Computed values

formula  case  functional  remark  log10 of the forward rate constant from the adsorbed state (s⁻¹) at 250 °C
amorphous SiO2 with 4.1 OH per nm²  reaction Ru(dmbd)(CO)3 → Ru(dmbd)(CO)2* + CO (Ru(dmbd)(CO)3 = tricarbonyl(2,3-dimethylbutadiene)ruthenium) at a full inhibitor layer of acetic acid (bound by AcOH + OH* → C2H3O2* + H2O; 3.4 per nm²), less one molecule per cell,, 1.45 nm² cell, gas at 10 Pa  transition-state theory on HSE06-D3(BJ)//r2SCAN+rVV10  not checked against measurements; one patch of a glass that a learned potential made; the slab has a lower form; with estimated vibrations  -3.9
bare ruthenium(0001)  reaction Hf(OtBu)4 → C16H35HfO4* + H* (by C-H scission; Hf(OtBu)4 = tetrakis(tert-butoxo)hafnium) at a full inhibitor layer of aniline (bound by aniline → C6H6N* + ½ H2; 1.9 per nm²), surface cell area 1.57 nm², p = 10 Pa  transition-state theory on optB88-vdW//r2SCAN+rVV10  not checked against measurements; with estimated vibrations  1.2